{"formula": "ferroelectric Pca2_1 Hf0.5Zr0.5O2(001) film sandwiched between V-terminated VN(111) electrodes under short-circuit conditions", "case": "8 cation planes thick, ordered alloy, rock-salt VN strained to fit the film, abrupt single-domain model, polarization counted from cubic fluorite, polarized from bottom to top, with one O moved from the film's outermost layer into the electrode at the top interface, one per 79 Å², neutral cell, planes counted from the interface that the polarization points away from", "xc": "r2SCAN+rVV10", "remark": "not checked against measurements; an electrode reconstructed; the vacancy moved or changed its form; the defect may be spread over several sites", "defect-induced band shift in cation layer 7 with respect to the Fermi level [eV]": 0.02, "defect-induced band shift in cation layer 8 with respect to the Fermi level [eV]": -0.03}